Calculated properties

polar Pca2₁ phase of Hf0.5Zr0.5O2 with 6.25 cat.% Er and compensating vacancies on 1.56% of O sites, (111) film at 0% biaxial strain, one quasi-random Hf15Zr15Er2O63 cell, uniform polarization reversal with the polar and spacer layers swapping roles | DFT-LDA (remark: the same calculation in r2SCAN+rVV10 missed its lab check; real films switch at far lower fields) | forward intrinsic coercive field (maximum-slope estimate from the switching path): 9.6 MV/cm | E_c,int from the path's maximum slope, backward direction: 8.1 MV/cm
H-passivated 4H-SiC(0001) with one H per top-layer Si atom, band of the torsion of CH3 bonded to Si (2 modes per cell) at the reacting site after the step Si-H* + SiMe3(NMe2) → Si-SiMe3* + HNMe2, 1.0 nm² cell | GGA-PBEsol (remark: not checked against measurements; the product may have lower forms; less sure, as it couples to atoms that were held) | infrared intensity per cell for polarization perpendicular to the surface: 0.6 km/mol
AlP [F-43m], cleavage on the (111) plane, with a stepped cut in a cell of 7.74 × 7.74 Å at 60° | r²SCAN+rVV10 on r²SCAN geometries (remark: not checked against measurements; may depend on the slab's thickness) | Griffith work of fracture after relaxation (both fracture surfaces together, lowest-energy structure identified by r2SCAN): 2.67 J/m^2
the reactant complex of the gas-phase protolysis PtF6 + (CH3)2NNH2 → Pt(CH3N(CH3)NH)F5 + HF, triplet | ωB97X-D3(BJ) | distance between the H and F atoms that become bonded in the reaction: 1.66 angstrom | Mayer bond order of the H–F bond formed in the reaction: 0.11
AlN (aluminium nitride), Mg interstitial (Mg(i)), neutral, averaged over directions | HSE06 (partly with r²SCAN force constants) + T-matrix and Boltzmann transport (remark: the same calculation in r2SCAN missed its lab check) | lattice heat conductivity for 1 × 10¹⁷ defects per cubic centimetre at room temperature: 339 W/(m·K) | phonon thermal conductivity at room temperature and a defect density of 1 × 10¹⁸ cm⁻³: 327 W/(m·K) | κ_L at room temperature with 1 × 10¹⁹ defects/cm³: 257 W/(m·K) | 300 K lattice thermal conductivity at a defect density of 1E20 cm-3: 123 W/(m·K) | lattice thermal conductivity (LTC) with 1 × 10^21 defects/cm^3 at room temperature: 43.6 W/(m·K)
Hf-site In near the a-HfO2/a-InGaZnO4 interface, 1.5 Å into the amorphous HfO2 from interface 1, at a site bonded to 6 O | HISS (remark: one site in one model; a metastable level in HSE06; includes a wider rearrangement of the stack; involves a charge at which the stack's own anions bond to each other; not converged with the cell's size; the same calculation in HSE06 missed its lab check) | (+1/0) charge transition level above the VBM of amorphous InGaZnO4: 3.00 eV
BaZrO3 (perovskite, 8 f.u. cell, 1 Zn in place of Ba), stress-free, space group P1, pseudocubic axes a ≤ b ≤ c, single domain at 0 K and fixed strain | DFT-LDA (remark: the same calculation in r2SCAN+rVV10 missed its lab check; the cell is polar, so this may be a frozen ferroelectric's response) | mean zero-frequency dielectric permittivity ε(0): 34.6 | static dielectric tensor component ε_aa: 35.2 | b-axis static k value: 35.3 | total (ionic + electronic) dielectric constant in the c direction: 33.2
amorphous InZnO_x (In/Zn = 2/1), O atom (bonded to 2 In and 2 Zn; 3.69 Å from the defect) at an O vacancy holding one H (charge +1; as H on metal; the missing O was bonded to 3 In and 1 Zn; nearest metals In at 2.1 Å, Zn at 2.4 Å, In at 2.6 Å, In at 2.7 Å and In at 3.0 Å) | r²SCAN (remark: such values missed their lab check; a learned potential made the glass; includes a lasting rearrangement of the glass; the sign means little, as η is near 1) | oxygen-17 quadrupolar coupling C_Q: 2.93 MHz | electric-field-gradient (EFG) asymmetry η: 0.92
an O vacancy with added N near the interface of amorphous HfO2 on amorphous InGaZn4O7, 1.8 Å into the amorphous InGaZn4O7 from interface 1 | HISS (remark: one site in one model; shallow levels aren't counted; the defect moves or rebonds away from this site; includes a wider rearrangement of the stack; a more oxidized form may be more stable; its depth differs with its charge) | stable charge state at the a-InGaZn4O7 VBM: 5 e
electrode reaction [GeF(OH)5]²⁻ + 2H⁺ + 2e⁻ ⇄ [GeOF(OH)]²⁻ + 3H2O (aqueous) | PBE0-D3(BJ)/SMD//B3LYP-D4 with 12 explicit outer waters (remark: the method's mean absolute error on like measurements is 0.19 V) | standard electrode potential vs SHE: -0.25 V
bare RuAl(110), ordered monolayer of the alcohol C10H5F17O (R-OH → RO* + ½ H2, R = 1H,1H,2H,2H-perfluorodecyl), 2.28 molecules per nm², 2 per cell | optB88-vdW on rev-vdW-DF2 geometries (remark: not checked against measurements; r2SCAN+rVV10's magnetism here may be an artefact) | monolayer formation energy per molecule from the uncoated substrate and the vapor (negative values favorable): -2.15 eV
antiferrodistortive strontium titanium trioxide, Hg at the Ti position (Hg(Ti)), charge -1, spin 1/2, about C1 symmetry, nucleus: O with 1 Ti at 1.76 Å, 1 Hg at 2.26 Å and 3 Sr at 2.48 to 2.88 Å, 2.26 Å from the atom with the most spin | r²SCAN on HSE06 geometries (remark: this charge is never the stable one; some of the distortion may be the host's own; in a test radical the isotropic part was over 25% off the all-electron value) | ¹⁷O A_iso: 7.86 MHz | anisotropic ¹⁷O hyperfine coupling constant b (A∥ = a + 2b): 0.37 MHz
MgO (magnesium monoxide), Sb at the Mg position (Sb(Mg)), charge -1 | GGA-PBEsol | d_Sb–O (3 nearest O): 2.20 angstrom | force constant k of the Sb–O stretch (3 nearest O atoms): 6.0 eV/Å² | 4th to 6th shortest Sb–O interatomic distance: 2.53 angstrom | Sb–O stretching force constant for the 4th to 6th nearest O atoms: 2.1 eV/Å²
polar orthorhombic hafnium(IV) oxide [No. 29], N at the O position (N(O)), on the O site with 4 Hf neighbours at a mean 2.18 Å, net spin 0 μB at charge +5 and 1 μB at charge +4, in a metastable form at charge +4 | HSE (remark: it has rearranged away from the named sites; one charge is never the lowest (negative U); an unsure charge correction; a lower structure may be missing; such values missed their lab check) | FWHM at 0 K of the luminescence from hole capture by a centre of charge +4: 0.47 eV
amorphous GaZnO_x (Ga/Zn = 1/1), Ga atom (bonded to 4 O; to 5 O without the defect; 2.96 Å from the defect) at an O vacancy holding two H (charge +2; as one H on metal and a hydroxyl; the missing O was bonded to 2 Ga and 1 Zn; nearest metals Ga at 1.5 Å, Zn at 2.4 Å, Ga at 2.5 Å, Zn at 3.1 Å and Zn at 3.3 Å) | HSE06 on r²SCAN geometries (remark: such values missed their lab check; a learned potential made the glass) | ⁷¹Ga NMR quadrupolar coupling parameter C_Q: -29.8 MHz
BH2OCH(CH2N(CH3)2)(CH3)* → dmap* + BH2* on Ni(111), dmap: 1-dimethylamino-2-propoxide | harmonic transition-state theory on r²SCAN+rVV10//rev-vdW-DF2 (remark: the same calculation in rev-vdW-DF2 missed its lab check on barriers; a lower, chelated state may have been missed) | lg(k_fwd/s⁻¹) at 200 °C: 3.3 | lg(k_fwd/s⁻¹) at 300 °C: 4.9 | lg(k_fwd/s⁻¹) at 400 °C: 6.1
amorphous In-Zn oxide (In:Zn = 1:5), O vacancy with one H 2.1 Å away (charge 0; as H on metal; the missing O was bonded to 4 Zn; the metals nearest to the vacant site are Zn at 1.9 Å, Zn at 2.0 Å, Zn at 2.1 Å, Zn at 2.4 Å and Zn at 2.7 Å) | LAK on r²SCAN geometries (remark: not checked against measurements; a learned potential made the glass; it may ionize in a larger cell; this form is never the stable one in HSE06) | rms width of the whole ESR spectrum from In, Ga and H hyperfine coupling: 12.3 mT | rms EPR linewidth ΔB_rms (whole pattern, In, Ga and H hyperfine structure, top-contributing nucleus left out): 5.6 mT | spin participation number divided by the number of atoms in the cell (N ≈ 150): 0.081
zinc-blende CdTe [F-43m], Cl on Te's site, with the pure elements as reservoirs | r²SCAN+rVV10 with HSE06 band edges (remark: not checked against measurements) | defect formation energy E^f for a mid-gap Fermi level: -0.66 eV | most stable charge state with the Fermi level at midgap: 1 e
amorphous In-Ga-Zn oxide (In:Ga:Zn = 1:1:4), Zn atom (bonded to 4 O; to 5 O without the defect; 2.59 Å from the defect) at an O vacancy holding one H (charge -1; as H on metal; the missing O was bonded to 1 In, 1 Ga and 2 Zn; nearest metals Ga at 1.9 Å, Zn at 2.1 Å, In at 2.4 Å, Zn at 2.6 Å and In at 3.3 Å) | HSE06 on r²SCAN geometries (remark: such values missed their lab check; a learned potential made the glass; it may ionize in a larger cell; metals trap two of the electrons, and in HSE06 such forms are almost never as stable as charge +1) | zinc-67 quadrupolar coupling C_Q: 17.1 MHz
a-HfO2/a-InGa3Zn2O8 stack, model's only O atom bonded to three Hf and one In in the amorphous HfO2 in a stack | PBEsol on HSE06 geometries (remark: atoms' shifts narrowly missed their lab check; one small model of the interface) | oxygen 1s core-level binding-energy shift (initial state) from the average over the amorphous HfO2 interior: 0.65 eV
GaN (gallium mononitride) [No. 216], in tension along [111], other stresses relaxed | r²SCAN | transverse strain ε_[1-10] under an applied tensile strain of 1%: -0.2 % | transverse strain ε_[1-10] under an applied tensile strain of 2.5%: -0.4 % | transverse strain ε_[1-10] under an applied tensile strain of 5%: -0.8 % | transverse strain ε_[1-10] under an applied tensile strain of 7.5%: -1.0 % | transverse strain ε_[1-10] under an applied tensile strain of 10%: -1.2 % | transverse strain ε_[1-10] under an applied tensile strain of 12.5%: -1.2 %
a-InGaZnO4 at a low density of 5.24 g/cm³, O atom (bonded to 3 In; 3.30 Å from the defect) at an O vacancy with one H 2.5 Å away (charge -1; as H on metal; the missing O was bonded to 1 In and 2 Zn; the metals nearest to the vacant site are Zn at 1.2 Å, In at 1.9 Å, Zn at 2.8 Å, Ga at 3.1 Å and Ga at 3.4 Å) | r²SCAN (remark: such values missed their lab check; a learned potential made the glass; metals trap two of the electrons, and in HSE06 such forms are almost never as stable as charge +1) | oxygen-17 quadrupolar coupling C_Q: 5.00 MHz | electric-field-gradient (EFG) asymmetry η: 0.16
clean W(110), band of the bend of CH bonded to two C and two W (mixed with the C-C stretch of CH bonded to two C and W; one mode per cell) at the reacting site after the step aniline → NHPh* + H* (aniline dissociates at a bond to H), 1.1 nm² cell | r²SCAN+rVV10 (remark: not checked against measurements; the product may have lower forms) | infrared intensity per cell for polarization perpendicular to the surface: 6.3 km/mol
TS2 for aqueous F⁻ cleavage of the Si-Si bond of Si(SiH3)(OH)2-SiH3 (silicon cluster model), 1 further explicit water, etchant at 1 mol/L, associative path; at this point: Si-Si breaks | ωB97M-V/SMD//B3LYP-D4 | Si–Si(leaving group) Wiberg bond index: 0.06 | q_IAO(central Si): 1.59 e | IAO-derived partial atomic charge on the Si being displaced: -0.30 e